Simulation summary

Compound & System & Method & Result \\
\hline
homogeneous gas reaction in which WF6 and Ga(CH3)3 swap ligands to yield W(CH3)F5 and Ga(CH3)2F & - & ωB97X-D3(BJ) & W-F distance (reacting bond in the first reactant) 1.84 Å; W-F Mayer bond order (reacting bond in the first reactant) 1.09; Hirshfeld charge on the W in the first reactant 0.99 e; Ga-C distance (reacting bond in the second reactant) 1.97 Å; Ga-C Mayer bond order (reacting bond in the second reactant) 1.03; Hirshfeld charge on the Ga in the second reactant 0.52 e \\
the gas-phase protolysis W(NH2)2F4 + NH3 → W(NH2)3F3 + HF & - & ωB97X-D3(BJ) & W-F distance (reacting bond in the first reactant) 1.88 Å; W-F Mayer bond order (reacting bond in the first reactant) 0.96; Hirshfeld charge on the W in the first reactant 0.86 e; H-N distance (reacting bond in the second reactant) 1.01 Å; H-N Mayer bond order (reacting bond in the second reactant) 1.00 \\
reactant-side complex (gas-phase ligand exchange, WH3(O)F + AlH3 → WH4(O) + AlH2F) & S = 0 & ωB97X-V & W-F distance (bond that the reaction breaks) 1.85 Å; W-F Mayer bond order (bond that the reaction breaks) 1.04; Al-H distance (bond that the reaction breaks) 1.75 Å; Al-H Mayer bond order (bond that the reaction breaks) 0.52; W-H distance (bond that the reaction forms) 1.97 Å; W-H Mayer bond order (bond that the reaction forms) 0.37 \\
the transition state of the gas-phase ligand exchange WOF4 + BCl3 → WOClF3 + BCl2F & singlet path, step 1 of 2 & ωB97X-D3(BJ) & W-F distance (bond that the reaction breaks) 1.97 Å; W-F Mayer bond order (bond that the reaction breaks) 0.62; B-Cl distance (bond that the reaction breaks) 1.86 Å; B-Cl Mayer bond order (bond that the reaction breaks) 0.98; W-Cl distance (bond that the reaction forms) 2.72 Å; W-Cl Mayer bond order (bond that the reaction forms) 0.33 \\
the transition state of the gas-phase protolysis WO(OH)3F + H2O → WO(OH)4 + HF & singlet path & ωB97X-D3(BJ) & W-F distance (breaking bond) 2.43 Å; W-F Mayer bond order (breaking bond) 0.24; H-O distance (breaking bond) 1.27 Å; H-O Mayer bond order (breaking bond) 0.42; W-O distance (forming bond) 2.09 Å; W-O Mayer bond order (forming bond) 0.67 \\
transition state for the gas-phase protolysis reaction WOF4 + CH3CH2OH → WO(CH3CH2O)F3 + HF & via the spin-singlet route & ωB97X-D3(BJ) & W-F distance (breaking bond) 2.21 Å; W-F Mayer bond order (breaking bond) 0.39; H-O distance (breaking bond) 1.20 Å; H-O Mayer bond order (breaking bond) 0.46; W-O distance (forming bond) 2.01 Å; W-O Mayer bond order (forming bond) 0.74 \\
homogeneous gas-phase protolytic reaction between W(NH2)F5 and NH3 producing W(NH2)2F4 and HF & - & ωB97X-D3(BJ) & W-F distance (reacting bond in the first reactant) 1.84 Å; W-F Mayer bond order (reacting bond in the first reactant) 1.06; Hirshfeld charge on the W in the first reactant 0.92 e; H-N distance (reacting bond in the second reactant) 1.01 Å; H-N Mayer bond order (reacting bond in the second reactant) 1.00 \\